tetragonal CuZrGeAs (P4/nmm, #129) by r2SCAN => rms atomic displacement of zirconium per Cartesian direction at 0 K 0.034 Å, rms atomic displacement of copper per Cartesian direction at 0 K 0.047 Å, rms atomic displacement of germanium per Cartesian direction at 0 K 0.038 Å, rms atomic displacement of arsenic per Cartesian direction at 0 K 0.038 Å
triclinic bismuth titanium niobium oxide BiTiNbO₆ (P1, #1), at 300 kelvin by r2SCAN => median mean free path of heat carriers 32 nm, v_median of heat-carrying phonons 2.5 km/s, median phonon lifetime (heat-carrying modes) 11 ps
HfTaN (P4/nmm) by PBEsol+SOC => superconducting critical temperature T_c at μ* = 0.10 2.5 K, superconducting critical temperature T_c at μ* = 0.16 0.79 K
tetragonal zinc tin sulfide Zn₂SnS₄ (I4̄2m, #121) by HSE06 => ε_∞ 5.35, refr. index 2.31, birefringence δ 0.058, optical reflectivity at photon energies below E_g 0.157, electronic polarizability α_e 22.3 Å³ per formula unit